{"compound": "aqueous cleavage of the Sn-O bond of Sn(OH)3-OSi(OH)3 (a cluster model of a silicate of Sn) by acid hydrolysis with H3O⁺", "system": "3 further explicit waters, etchant at 1 mol/L, hydrolysis", "method": "ωB97M-V/SMD//B3LYP-D4", "remark": "this method missed its lab check; the metal has fewer neighbors than in many solids, so may react far more easily than its film; the metal may hold too few waters; ωB97M-V's barriers on metals are below measured ones; forms with a further bridge, which can be much lower, were left out", "overall free-energy barrier ΔG‡ (25 °C, largest climb from the reactants or any earlier minimum) [kJ mol⁻¹]": 45.2, "log10 of the pseudo-first-order Eyring rate constant per bond in s⁻¹ at 25 °C and 1 mol/L etchant": 4.9}
{"compound": "W native oxide, modeled as a-WO₃ with 4.1 OH/nm²", "system": "acetic acid adsorbed, 1.46 nm² cell", "method": "transition-state theory on optB88-vdW//r2SCAN+rVV10", "remark": "not checked against measurements; one patch of a glass that a learned potential made", "Arrhenius Ea for molecular desorption at 250 °C [eV]": 1.10, "decadic logarithm of the molecular desorption rate constant in s⁻¹ at 150 °C": 4.6, "decadic logarithm of the molecular desorption rate constant in s⁻¹ at 250 °C": 7.1, "decadic logarithm of the molecular desorption rate constant in s⁻¹ at 350 °C": 8.8, "decadic logarithm of the molecular desorption rate constant in s⁻¹ at 450 °C": 10.0}